scalar-relativistic Hartree-Fock gives an isolated pair of neutral Ag and Pt atoms (lowest electronic state found, head-on collision, by centre-of-mass energy) (remark: not checked against measurements; lacks spin-orbit coupling, which matters here) a closest-approach distance at 1 eV of 2.165 angstrom, a closest-approach distance at 3 eV of 2.018 angstrom, a closest-approach distance at 10 eV of 1.781 angstrom, a closest-approach distance at 30 eV of 1.529 angstrom and a closest-approach distance at 100 eV of 1.239 angstrom.
r²SCAN predicts that an O atom (bonded to 1 Ga and 2 Zn at 1.80 to 1.95 Å) in InGaZnO4 with an amorphous structure (defect-free, quenched sample 2) (remark: such values missed their lab check; a learned potential made the glass) has a ¹⁷O C_Q of 5.00 MHz and an EFG asymmetry parameter η of 0.41.
r2SCAN+rVV10 predicts that the band of the N-H stretch of hydrogen-bonded NH2 bonded to Hf and Si (one mode per cell) at the reacting site after the step N-H* + Hf(OMe)4 → N-Hf(OMe)3* + MeOH on β-Si3N4(0001) covered with NH2 (6.0 nm⁻²) and NH (6.0 nm⁻²) (1.5 nm² cell) (remark: such values missed their lab check in r2SCAN+rVV10; the product may have lower forms) has a ν̃_harm of 3334 cm-1 and a ν̃_harm with H replaced by ²H of 2421 cm-1.
PBEsol (partly with r2SCAN force constants) + T-matrix and Boltzmann transport predicts that a substitutional Sc impurity in diamond (C) (charge -1, no free-carrier scattering, 1e20 defects/cm³) (remark: the same calculation in r2SCAN missed its lab check on dopants that give free carriers; from a small supercell, whose images affect the defect strongly) has an avg. phonon-defect scattering rate (ΔM only, f = 4 THz) of 0.40 ns⁻¹, an avg. phonon-defect scattering rate (ΔM only, f = 6 THz) of 2.8 ns⁻¹, an avg. phonon-defect scattering rate (ΔM only, f = 8 THz) of 14 ns⁻¹, an avg. phonon-defect scattering rate (ΔM only, f = 12 THz) of 260 ns⁻¹, an avg. phonon-defect scattering rate (ΔM only, f = 16 THz) of 99 ns⁻¹ and an avg. phonon-defect scattering rate (ΔM only, f = 24 THz) of 73 ns⁻¹.
r2SCAN ΔSCF on r2SCAN+rVV10 geometries gives a surface O atom (bonded to Si, and to Si of the adsorbate; 0.1 Å above the adsorbate-free surface's top heavy atom) beside the adsorbed product of the step O-Si(SiCl3)Cl2* + H2O → O-Si(SiCl3)Cl(OH)* + HCl (earlier: Si2Cl6 binds at O-H and loses Cl as HCl; SiCl3 = trichlorosilyl) on α-cristobalite SiO2 (101) with silanol number αOH = 4.9 nm⁻² (single silanols) (coverage 0.61 per nm²) (remark: its lab check passed, but had no case like this; the product may have lower forms) an O 1s binding energy (referenced to the vacuum level of the adsorbate-free surface, calibrated to one measured line) of 538.08 eV, a ΔBE(O 1s) vs. the substrate peak of 0.11 eV, an O 1s core-level shift excluding final-state screening, relative to the same line of the substrate of 0.30 eV and a relaxation contribution to the O 1s chemical shift with respect to the substrate peak of -0.19 eV.
rev-vdW-DF2 gives substitutional Cu on one Si site 3.2 Å below the Si-terminated Mo3Si(110) surface a vertical offset of Cu above the highest atoms of the clean substrate of -3.23 angstrom, an off-centre displacement of the copper atom of 0.01 angstrom, a shortest Cu–Mo distance of 2.64 angstrom, a Bader net atomic charge Q(Cu) of -0.41 e and a maximum host-atom displacement Δr_max of 0.03 angstrom.
r2SCAN+rVV10 predicts that a surface Al atom (bonded to 3 O, and to Cl of the adsorbate; 0.6 Å above the adsorbate-free surface's top heavy atom; one of 3 alike) beside reacted PCl3 (split into P (on O) and 3 × Cl (on Al)) on clean α-Al2O3(0001) slab (coverage 0.73 per nm²) (remark: other products may be lower) has a shortest Al-O bond distance of 1.71 angstrom, a longest Al–O bond of 1.94 angstrom and a length of the Al-Cl bond to the adsorbed species of 2.10 angstrom.
DD-RSH-CAM gives a Ce-on-Hf substitution in o-HfO2 in Pca21 (remark: less sure for a partly filled d or f shell; not checked against measurements) an acceptor ionization energy (0/-) of 4.32 eV and a trap depth Ec − Et (0/-) of 2.78 eV.
ωB97M-V/SMD//B3LYP-D4 with 12 explicit outer waters and a learned potential's vibrations predicts that the aqueous conversion of [Sn(C2H3O2)(OH)3(H2O)2] (octahedral, singlet, ligand bound by 1 carboxyl O) to [Sn(C2H3O2)(OH)3(H2O)] (octahedral, singlet, ligand bound by 2 carboxyl O) (balanced by liquid water; ligand, in any protonation state: acetate) (remark: not checked against measurements; unsure by about 10 kJ/mol) has a change in standard Gibbs free energy at 25 °C of 10.0 kJ/mol.
ωB97M-V//ωB97X-D3(BJ) predicts that gaseous AsH(SH) (name: hydrido(sulfanyl)arsenic) (remark: not checked against measurements) has an AEA of 1.36 eV.
rev-vdW-DF2//r2SCAN+rVV10 predicts that the reaction Sn* + 4 F* + H2(g) → Sn vacancy + SnHF3(g) + HF(g) at a top Sn atom (originally bonded to 6 F) on SnF4(001) (1.65 nm² cell) (remark: r2SCAN+rVV10 missed its lab check on which materials etch) has an overall energy of reaction per atom etched of 3.35 eV.
r2SCAN+rVV10 predicts that SiH3(NMe2) adsorbed on Ru(0001), with a full layer of H in fcc hollows (coverage 0.99 per nm², intact) (remark: not checked against measurements) has an Ead (negative values indicate attraction to the surface) of -0.68 eV.
rev-vdW-DF2 gives the transformation of surface-bound Mo(NH)F6 into surface-bound Mo(HF)NF5 on the Mo/N-terminated (001) facet of β-phase Mo2N (remark: a reactant or product has no intact minimum; further bonds break past the saddle) a transition-state N–H bond length for the bond being broken of 1.23 angstrom, a TS F···H distance (bond formation) of 1.21 angstrom, a ν‡ (magnitude of the imaginary frequency, fixed slab) of 973 cm-1, a total net Bader charge of the adsorbed species in the TS geometry of -1.75 e and a ΔE_ZPE‡ for the forward reaction of -0.12 eV.
DD-PBE0 on HSE06 geometries gives C at an interstitial site in c-Si (charge +1, spin 1/2, about C2v symmetry, nucleus: Si with 1 C at 1.77 Å and 2 Si at 2.29 Å, 1.77 Å from the atom with the most spin) a net spin within the atom's Voronoi cell of 0.012 electrons.
r2SCAN+rVV10 gives Sc-Nb co-doped Pbcn HfO2 (3.12 cat.% Sc, 3.12 cat.% Nb) (stress-free, one quasi-random Hf30ScNbO64 cell) (remark: not checked against measurements) a shortest edge length of the pseudo-cubic unit cell of 4.894 angstrom, an intermediate axis length of the pseudocubic unit cell of 5.199 angstrom and a longest pseudocubic lattice constant of 5.711 angstrom.
a collision-limit estimate on PBE0-D3(BJ) gives the gas-phase reaction InF3(NHMe2) → InF3 + HNMe2 (remark: not checked against measurements) an upper limit of log10 k∞ (k∞ in s⁻¹) at 200 °C of 0.8, an upper limit of log10 k∞ (k∞ in s⁻¹) at 300 °C of 3.8 and an upper limit of log10 k∞ (k∞ in s⁻¹) at 400 °C of 5.9.
r2SCAN-D4//ωB97X-D3(BJ) gives the gas-phase dissociation AuH → Au + H (remark: not checked against measurements) a ΔE_diss(0 K) of 3.23 eV.
r²SCAN predicts that a Be-on-Al substitution in zinc-blende AlP (charge -1) has a diagonal element of the isotropic on-site force-constant matrix of Be of 7.0 eV/Å².
rev-vdW-DF2 predicts that *CHCHCHCHCHO + *O → *CHCCHCHCHO + *OH on Mo(110) (remark: this method missed its lab check) has an activation energy Ea (reference: reactants adsorbed separately) of 1.65 eV.
transition-state theory on optB88-vdW//r2SCAN+rVV10 gives MoCl5 adsorbed on a full inhibitor layer of 1,2,4-triazole (bound by triazole → C2H3N3*; 2.7 per nm²), less one molecule per cell, on W(110) (clean surface) (1.48 nm² cell, gas at 10 Pa) (remark: not checked against measurements; with estimated vibrations) a common logarithm of the fraction of sites occupied by the intact molecule at equilibrium at 400 °C, disregarding reactions of 0.0.
HSE06 on r2SCAN+rVV10 geometries gives polar orthorhombic (Pca21) Hf0.5Zr0.5O2 with Sm on 6.25% of the cation sites and compensating vacancies on 1.56% of the O sites (stress-free, one quasi-random Hf15Zr15Sm2O63 cell, uniform polarization reversal with the polar and spacer layers swapping roles) (remark: 4f levels left out) a computed bandgap (at the transition state) of 5.13 eV.
PBEsol gives the band of the scissor of NH2 bonded to Al and Hf (one mode per cell) at the reacting site after the step N-H* + Hf(NEtMe)4 → N-Hf(NEtMe)3* + HNEtMe on AlN(10-10) with all Al on-top sites singly occupied by NH2 and all N on-top sites by H (0.9 nm² cell) (remark: not checked against measurements; the product may have lower forms) an integrated IR absorption intensity per cell, polarised along the surface normal of 0.1 km/mol.
CCSD(T)//ωB97X-D3(BJ) predicts that the gas-phase dissociative ionization e⁻ + IrMeCl → IrCl⁺ + CH3 + 2 e⁻ (remark: not checked against measurements; a ground state's spin is unsure) has a thermodynamic energy threshold E_thr at 0 K of 11.71 eV.
ωB97X-D3(BJ) predicts that gaseous AgCl(NH3)⁻ (doublet, in loosely held pieces, anion of: amminechlorosilver) has a r(Ag-Cl) of 2.479 angstrom and a r(Ag-N) of 3.468 angstrom.